Computed values

CdBeGe2As4(100) slab in I-4 by r²SCAN → ΔE_ads of undissociated H2 at the r²SCAN level -0.05 eV
AlGaTe3(010) slab in Cc by r²SCAN → ΔE_ads of undissociated H2 at the r²SCAN level -0.06 eV
TaMg2N3(10-1) slab in C2/m by r²SCAN → ΔE_ads of undissociated H2 at the r²SCAN level -0.06 eV
Sc3Sb2Se in Immm, (010) surface by r²SCAN → ΔE_ads of undissociated H2 at the r²SCAN level -0.18 eV